amorphous InGaZnO4, Ga atom (bonded to 5 O; 3.92 Å from the defect) at an O vacancy holding one H (charge -1; as H on metal; the missing O was bonded to 2 Ga and 1 Zn; nearest metals Ga at 1.6 Å, Zn at 1.6 Å, Ga at 1.9 Å, Zn at 3.6 Å and Ga at 3.8 Å) by DFT (r2SCAN) (remark: such values missed their lab check; a learned potential made the glass; metals trap two of the electrons, and in HSE06 such forms are almost never as stable as charge +1; includes a lasting rearrangement of the glass) → ⁷¹Ga quadrupole coupling constant (C_Q) -16.1 MHz, η (EFG) 0.45
In-Ga-Zn oxide (amorphous, 1:3:2 metal atomic ratio), Ga atom (neighbours O at 1.85, 1.86, 1.87 and 1.91 Å; nearest metal Zn at 2.88 Å; 2.62 Å from the defect) at an O vacancy (charge +2; the missing O was bonded to 3 Ga; nearest metals Ga at 2.3 Å, Ga at 2.6 Å, Ga at 2.8 Å, Ga at 2.8 Å and Zn at 2.9 Å) by HSE06 on r2SCAN geometries (remark: such values missed their lab check; a learned potential made the glass) → ⁷¹Ga quadrupole coupling constant (C_Q) 27.3 MHz, η (EFG) 0.27